Computed values

According to DFT (PBEsol), CuPt-ordered InP0.5As0.5 (remark: doubtful) has a stiffness matrix element C44 of 25.07 GPa, a Hill-averaged Poisson ratio of 0.294, an empirically predicted hardness HV of 4.275 GPa, a longitudinal sound speed in the polycrystalline material of 4.320 km/s, a polycrystalline shear wave velocity of 2.334 km/s and a Debye temperature (elastic) of 259.1 K. According to DFT (PBE), ZrTiNbN3 [I4mm, No. 107] (under biaxial strain of +0.5% in the (001) plane) has a strain perpendicular to the (001) plane of -0.217 %. According to PET-OMAD-S (machine-learned potential), TaZr2C2N [P3m1, No. 156] has a bulk elastic modulus of 244 GPa. At the r2SCAN meta-GGA level, Cr2CGe MAX phase [P6_3/mmc, No. 194] shows a lattice parameter along the a axis of 2.924 Å, a lattice constant c of 11.91 Å, a D_calc of 7.101 g/cc and an average nearest-neighbor distance ⟨dNN⟩ of 2.126 Å. As measured, Cr2CGe (P63/mmc) has a = 2.95, c = 12.08 Å (MAX phase) and a density of 6.9 g/cm³ (211 MAX phase).